DFT results

crystal	case	theory	remark	energy change of the reaction [eV]
clean Ge(001)-(2×1) apart from the reaction site	reaction SiH2CH3* → SiH2* + CH3* (decomposition of an adsorbed fragment; the group's CH3 moves to a surface Ge atom that is two bonds from its site, and its Si atom bonds to a surface Ge atom that is two bonds from its site) at the two atoms of one dimer (Ge-SiH2CH3 and Ge-H), 2.56 nm² slab cell	HSE06-D3(BJ)//r²SCAN+rVV10	not checked against measurements; a state with two lone dangling bonds may have a lower, spin-polarized form; the reference surface relaxed to a lower form	0.41